Simulation summary

According to DD-r2SCAN, N substituting for O (N_O) in o-HfO2 in Pca2_1 (O site in a shell of 3 Hf, mean radius 2.10 Å, charge states +1 and 0 with net moments of 0 μB and 1 μB respectively) (remark: a lower electronic state was found; such values missed their lab check) has a relaxation energy in charge state +1, from the equilibrium geometry of charge state 0 of 2.11 eV and a relaxation energy in charge state 0, from the equilibrium geometry of charge state +1 of 4.51 eV.

At the optB88-vdW//rev-vdW-DF2 level, the elementary step (CH3)3CNH2* → CH3C(CH2)(CH3)NH2* + H* on the Ir(111) surface precovered by 2.5 Me-amd nm⁻² (1.61 nm² cell, Me-amd: N,N'-dimethylacetamidinate) (remark: the same calculation in rev-vdW-DF2 missed its lab check on clean surfaces' barriers) shows an energy barrier for the surface reaction from the adsorbed initial state of 0.91 eV.

At the r2SCAN+rVV10 level, one N2 molecule in amorphous TiO2 (at one cell's bottleneck, in a ring of 7 Ti and 7 O atoms, centred 0.75 Å from the nearest atom of the undisturbed glass, closest contact N to O 2.07 Å) (remark: not checked against measurements; a learned potential made the glass; bonds of the glass change; a lower path may be missing) shows an activation energy of permeability (peak of the lowest-barrier path across the glass, gas-phase reference) of 4.01 eV, a migration energy Em (deepest site to the peak of the lowest-barrier path across the glass) of 2.84 eV and a zero-point energy correction to the permeation barrier of 0.07 eV.

According to HSE06 hybrid DFT, V_Si near the interface of a pseudomorphic Si0.5Ge0.5 epilayer on Si(001) (2.0 Å into the Si from interface 1, Si coordination 4) (remark: one site in one model) has a shortest Si-Si distance across the vacancy in charge state -1 of 2.73 Å and a largest Hirshfeld atomic magnetic moment, on Si, in charge state -1 of 0.26 μ_B.

At the B3LYP-D4/C-PCM level, the first intermediate in the aqueous oxidation of the Si-H bond of Si(OH)-H on an edge of a ten-atom cage cut from silicon and capped with H, as on a (100) face (a cluster model of silicon) by H2O2 with HCl (3 further explicit waters, etchant at 1 mol/L, its parts already together, multistep oxidation; at this point: adduct) shows a r(Si–H_leaving) of 1.474 Å.

At the r2SCAN meta-GGA level, an O atom (bonded to 2 In and 2 Zn; 3.30 Å from the defect) at an O vacancy holding two H (charge 0; as two H on metals; the missing O was bonded to 4 Zn; nearest metals Zn at 1.9 Å, Zn at 1.9 Å, Zn at 2.3 Å, Zn at 2.4 Å and Zn at 3.1 Å) in amorphous indium zinc oxide with an atomic In:Zn ratio of 1:5 (remark: such values missed their lab check; a learned potential made the glass) shows a ¹⁷O quadrupole coupling C_Q (eQV_zz/h) of -2.23 MHz and a η (EFG) of 0.31.

According to ωB97X-D3(BJ), the reactant complex of the gas-phase protolysis Hf(N(CH3)2)3Cp + CH3OH → Hf(N(CH3)2)2(CH3O)Cp + HN(CH3)2 (singlet state) has a ΔS with respect to the free reactants at 298 K and 1 bar of -160.0 J/(mol K) and a sum of Hirshfeld atomic charges Σq over the fragment from reactant 1 of 0.07 e.

According to HSE06 hybrid DFT, Sn on Y's site in cubic Y2O3 in Ia-3 (charge 0, spin 1/2, on the Y site with 6 O at a mean 2.28 Å, about S6 symmetry, nucleus: Y with 6 O at 2.25 to 2.33 Å, 4.0 Å from the atom with the most spin, mean of 6 alike) (remark: this charge is never the stable one; the isotropic part lacks core polarization) has a ⁸⁹Y isotropic hyperfine coupling constant of -3.38 MHz and an A_dip(⁸⁹Y) (A∥ = A_iso + 2A_dip) of -0.28 MHz.